Computed values

When CdPb4Se5 (space group #166) is calculated with GFN1-xTB (tight binding), the C44 is 32.55 GPa, the Voigt-Reuss-Hill Poisson ratio ν_VRH is 0.345, the polycrystalline longitudinal sound velocity is 3.519 km s⁻¹, the transverse elastic wave velocity in the polycrystal is 1.710 km s⁻¹ and the θ_D from elastic constants is 193.4 K.

When BeBr4Cu2 (space group #121) is calculated with MACE-MPA-0 (machine-learned potential), the C44 is 16.64 GPa, the Voigt-Reuss-Hill Poisson ratio ν_VRH is 0.281, the polycrystalline longitudinal sound velocity is 3.122 km s⁻¹, the transverse elastic wave velocity in the polycrystal is 1.724 km s⁻¹ and the θ_D from elastic constants is 195.1 K.